We ran r2SCAN on r2SCAN+rVV10 geometries on a surface Ru atom (bonded to 9 Ru, and to O of the adsorbate; level with the adsorbate-free surface's top heavy atom) beside intact adsorbed EtCOOH on uncovered (0001) face of ruthenium (coverage 0.99 per nm²) and found that its atoms-in-molecules (AIM) charge on Ru in the ground state is 0.14 e and its q$_{Bader}$(Ru) with the core hole (hole charge included) is -0.14 e.

When a surface Ru atom (bonded to 6 Al and 4 Ru, and to 2 C and Co of the adsorbate; 0.2 Å above the adsorbate-free surface's top heavy atom) beside intact adsorbed dicobalt hexacarbonyl tert-butylacetylene on pristine RuAl(110) (coverage 1.00 per nm²) is calculated with r2SCAN on r2SCAN+rVV10 geometries (remark: at best metastable, as a reacted form is lower), the atoms-in-molecules (AIM) charge on Ru in the ground state is -0.93 e and the q$_{Bader}$(Ru) with the core hole (hole charge included) is -0.95 e.